Calculated properties

BEEF-vdW on rev-vdW-DF2 geometries run on bare tetragonal SrTiO3(001), TiO2-ended, ordered monolayer of the amine C10H6F17N (R-NH2 → RNH2*, R = 1H,1H,2H,2H-perfluorodecyl), 1.65 molecules per nm², 1 per cell (remark: this kind of calculation missed its lab check; such changes were mostly too negative) finished: work function shift ΔΦ on coating (vacuum-level step, excluding band bending) = -1.05 eV
DFT (PBEsol) run on tetragonal (P42/nmc) Hf0.5Zr0.5O2 with Ba on 3.12% of the cation sites and compensating vacancies on 1.56% of the O sites, clamped to the polar phase's (001) plane at +1% biaxial strain, in its own lowest orientation, one quasi-random Zr16Hf15BaO63 cell (remark: not checked against measurements; the tetragonal cell is distorted, and is tetragonal only on average) finished: calculated band-gap energy (counting any defect levels) = 4.09 eV
r²SCAN-D4//ωB97X-D3(BJ) run on the gas-phase abstraction Ti(CH3CH(CH3)O)4 + OH → Ti(CH3CH(CH2)O)(CH3CH(CH3)O)3 + H2O (remark: the same calculation in ωB97M-V missed its lab check on transition metals' reaction enthalpies) finished: enthalpy of reaction at 298 K = -70.2 kJ mol⁻¹
HSE06 hybrid DFT run on beta-Si3N4 (P63/m), Mg_Si-C_Si, charge -1, spin 1/2, about C1 symmetry, nucleus: Si with 4 N at 1.70 to 1.75 Å, 1.7 Å from the atom with the most spin finished: atomic spin population (Voronoi partitioning) = 0.009 electrons, s-projected spin magnetization within the atom's PAW sphere = -0.003 electrons, PAW-sphere p spin population of the atom = -0.004 electrons, integrated d spin density inside the atomic PAW sphere = 0.009 electrons
HISS run on an O vacancy with added 2 H near the interface of amorphous SiO2 on amorphous InGaZnO4, 6.3 Å into the amorphous InGaZnO4 from interface 2 (remark: one site in one model; an unsure charge correction; a lower structure may be missing; the passivant doesn't stay bonded at the defect; includes a wider rearrangement of the stack; its depth differs with its charge; not checked against measurements) finished: binding energy of 2 H relative to free atoms (positive = bound), with the Fermi level at the valence band maximum of amorphous InGaZnO4 = 11.79 eV, E_bind(2 H) referenced to free atoms, positive for binding, at EF = midgap of a-InGaZnO4 = 8.24 eV
a mean-field microkinetic model on RPBE//rev-vdW-DF2 (worse than guessing on published processes) run on Rh growth on Rh(211) by thermal ALD, half-cycle A: Rh(CH2CHCH2)(CO)2, half-cycle B: N2H4, doses: 10 Pa for 2 s then 100 Pa for 10 s, with 5 s purges (remark: this model missed its lab check; every site acts as a step edge in the model; the precursor already loosens a ligand as it lands; the model has no sink for the precursor's carbon, so any that stays limits growth; self-limited growth, with solid C favoured) finished: net Rh growth per cycle at 100 °C = 1.0 atoms/nm²
r²SCAN on r²SCAN+rVV10 geometries run on amorphous HfO2 bearing 6.7 fluorine atoms per square nanometer, Cl atom (bonded to B) of intact adsorbed BCl3, adsorption density 0.84 nm⁻² (remark: one small patch, and a learned potential made the glass; the surface is metastable, as it has a lower form) finished: ground-state partial charge on Cl from Bader analysis = -0.70 e, final-state Bader charge of Cl, including the core-hole charge = 0.04 e, number of electrons gained by the adsorbate on core-hole formation from Bader analysis, which overestimates the charge transfer = 0.15
HSE06 hybrid DFT run on O vacancy with added H near the amorphous HfO2/amorphous Al2O3 interface, 0.1 Å deep in a-Al2O3, measured from interface 1 (remark: one site in one model; not checked against measurements) finished: hydrogen binding energy with respect to interstitial H 5.8 Å into amorphous HfO2 (positive = bound), Fermi level at the conduction-band minimum of amorphous HfO2 = 0.18 eV
r²SCAN on HSE06 geometries run on HfZrO4 (Pc), C on O's site next to Sc on Hf's site, polar orthorhombic phase, Hf and Zr in alternate (001) planes, charge +2, spin 1/2, on the O site with 1 Hf and 2 Zr at a mean 2.11 Å, about C1 symmetry, nucleus: O with 2 Zr at 2.12 to 2.26 Å, 1 Sc at 2.15 Å and 1 Hf at 2.20 Å, 2.68 Å from the atom with the most spin finished: electric quadrupole interaction constant eQV_zz/h of O-17 = -1.35 MHz, atomic spin population (Voronoi partitioning) = 0.017 electrons
r²SCAN+rVV10//rev-vdW-DF2 run on solid-state Se2Cl2, molecular solid, space group: P21/c, formula units per primitive cell: 4 (remark: the same calculation in rev-vdW-DF2 missed its lab check on differences between like compounds; the crystal's bond lengths may be wrong, to judge by measurements) finished: electronic sublimation energy (no vibrational corrections) = 70.3 kJ mol⁻¹, molar sublimation enthalpy Δ_subH_m(298 K) = 65.5 kJ mol⁻¹
r²SCAN + T-matrix and Boltzmann transport run on ZnInGaO4 (R3m), point defect Na_Zn, ordered host, 1×10²⁰ defects per cm³ in charge state -1, excluding free-carrier scattering (remark: this method missed its lab check on dopants that give free carriers; the defect's scattering is probably a little low; the change in the bonds probably reaches beyond the atoms calculated; the real, disordered material conducts heat much less well) finished: κph(300 K) along c = 16.3 W/(m K)
PW6B95-D3(BJ)//ωB97X-D3(BJ) run on gas-phase protolysis Ti(CH3CH(CH3)O)4 + HI → Ti(CH3CH(CH3)O)3I + CH3CH(CH3)OH (remark: the same calculation in ωB97M-V missed its lab check on activation energies; the saddle lies below the separated products) finished: 298 K activation enthalpy for the singlet channel measured from the separated-reactant asymptote = -28.9 kJ mol⁻¹
harmonic transition-state theory on RPBE//rev-vdW-DF2 run on Al(CH3)3* → Al(CH3)2* + CH3* step on a mixed Al/Sc-terminated Al3Sc(111) slab carrying 3.0 co-adsorbed Cp per nm², slab area 2.03 × 10⁻¹⁴ cm² per cell (remark: the surface itself rearranges; may include a further rebuilding of the surface) finished: 300 °C reverse rate constant per site at unit coverages, log10(k/s⁻¹) = 1.8, log10 of the reactive sticking coefficient at 300 °C, neglecting site blocking by the layer = -22.4
transition-state theory with Eckart tunneling on r²SCAN-D4//ωB97X-D3(BJ) run on protonolysis reaction PtCl2(CO)2 + (CH3)2NNH2 → Pt(CH3N(CH3)NH)Cl(CO)2 + HCl in the gas phase (remark: the same calculation in ωB97M-V missed its lab check on rates) finished: log₁₀ of the rate coefficient in cm³ molecule⁻¹ s⁻¹ at 100 °C in the high-pressure limit = -31.5, log₁₀ of the rate coefficient in cm³ molecule⁻¹ s⁻¹ at 200 °C in the high-pressure limit = -28.2, log₁₀ of the rate coefficient in cm³ molecule⁻¹ s⁻¹ at 300 °C in the high-pressure limit = -26.0, log₁₀ of the rate coefficient in cm³ molecule⁻¹ s⁻¹ at 400 °C in the high-pressure limit = -24.4
HSE06 hybrid DFT run on single H trapped at an O vacancy in amorphous In–Zn–O with an In:Zn cation ratio of 1:3, 4-site average, local environment 2 In + 2 Zn (remark: a learned potential made the glass; not checked against measurements; leaves out levels buried in the valence band; some of its traps are shallow in r2SCAN, and may ionise in a larger cell) finished: filled KS defect level referenced to the conduction-band minimum, charge -1 = -0.45 eV
TASK on r²SCAN geometries run on SnO2 (P42/mnm) with Br on 1.04% of the O sites (5.7×10²⁰ cm⁻³), periodic array of neutral dopants, at the undoped r2SCAN lattice, site symmetry mm2, no spin-orbit coupling (remark: the same calculation in HSE06 missed its lab check; another form is close in energy, and other methods may prefer it) finished: calculated electron-induced band gap change in the pristine host (jellium model, equal carrier density) = -0.010 eV, increase in the optical gap ΔEg,opt (undoped host, equal electron density in jellium) = 0.949 eV, electron optical effective mass (undoped host, same electron concentration, jellium background) = 0.357 m_0, unscreened plasma frequency of the undoped host with the same number of electrons in a jellium background = 1.49 eV
r2SCAN meta-GGA run on a-Ga-Zn-O (cation ratio Ga:Zn = 1:2), O atom (bonded to 2 Ga and 1 Zn; 3.80 Å from the defect) at an O vacancy with one H 2.6 Å away (charge -1; as H on metal; the missing O was bonded to 4 Zn; the metals nearest to the vacant site are Zn at 1.5 Å, Zn at 1.6 Å, Zn at 1.8 Å, Zn at 2.1 Å and Zn at 3.5 Å) (remark: not checked against measurements; a learned potential made the glass; metals trap two of the electrons, and in HSE06 such forms are almost never as stable as charge +1; without the cell's charged background, about 0.2 eV higher per unit of positive charge; with the core hole its sign may differ) finished: initial-state O 1s core-level binding energy shift relative to the O average in the defect-free film = -0.24 eV, initial-state contribution to the O 1s binding energy shift, referenced to the same atom with no defect present = -0.09 eV
r2SCAN meta-GGA run on CoSi2 (Fm-3m), P bound to the Co vacancy, P in 8-fold Si coordination (remark: rough, from a coarse k-mesh) finished: Ω_rel = 6.2 Å^3
r²SCAN-D4/SMD//B3LYP-D4 run on the aqueous reaction HCl + Si(OH)3(OGeF3) → Si(OH)4 + GeF3Cl, undissociated molecules at 1 mol/L in pure water, no explicit solvent (remark: checked against only a few measurements) finished: reaction free energy at 25 °C = -20.8 kJ mol⁻¹
harmonic transition-state theory on r²SCAN+rVV10//rev-vdW-DF2 run on HCO* → CH* + O* over Ni-terminated δ-Ni2Si(100) (axes b < a < c) in the presence of 15.3 Si per nm², slab area 1.05 × 10⁻¹⁴ cm² per cell (remark: the same calculation in rev-vdW-DF2 missed its lab check on clean surfaces' barriers) finished: log10 of the forward rate constant in s⁻¹ at 200 °C = 6.4, log10 of the forward rate constant in s⁻¹ at 300 °C = 7.6, log10 of the forward rate constant in s⁻¹ at 400 °C = 8.5, 300 °C reverse rate constant per site at unit coverages, log10(k/s⁻¹) = -9.6
rev-vdW-DF2 on r²SCAN+rVV10 geometries run on amorphous LaAlO3 network, one H2 molecule, lowest-energy site in one cell, centered 2.44 Å from the nearest atom of the pristine glass, shortest contact H–O 2.28 Å (remark: not checked against measurements; a learned potential made the glass; a structure isn't fully relaxed) finished: solution energy (relative to the free gas, negative if bound) = 0.03 eV
transition-state theory on HSE06-D3(BJ)//r²SCAN+rVV10 run on GaAs (110) surface, otherwise clean, reaction CH3* + H* → CH4(g) (recombinative desorption) at two bonded surface atoms (Ga-CH3 and P-H), slab model with a 1.35 nm² lateral cell (remark: r2SCAN+rVV10 missed its lab check on barriers; a higher saddle may lie on the way) finished: log10 of k in 1/s for the activated step at a temperature of 400 °C = -0.8, log10 of k in 1/s for the activated step at a temperature of 550 °C = 1.8, log10 of k in 1/s for the activated step at a temperature of 700 °C = 3.5
r2SCAN meta-GGA run on wurtzite-structure GaN containing 4.17 at.% calcium and 4.17 at.% tin relative to total cations, zero pressure, one Ga44Ca2Sn2N48 SQS (remark: not checked against measurements) finished: kt² = 1.9 %
r²SCAN+rVV10 with HSE06 band edges run on clausthalite (PbSe), point defect Ru_i (remark: a lower state may be missing; spin-orbit coupling matters here, and is left out; less sure for a partly filled d or f shell; a charge may not be stable; this method missed its lab check) finished: (3+/2+) thermodynamic transition level above the valence band edge = 0.08 eV, (3+/2+) thermodynamic transition level below the conduction band edge = 0.64 eV, (2+/+) thermodynamic transition level above the valence band edge = 0.20 eV, (2+/+) thermodynamic transition level below the conduction band edge = 0.52 eV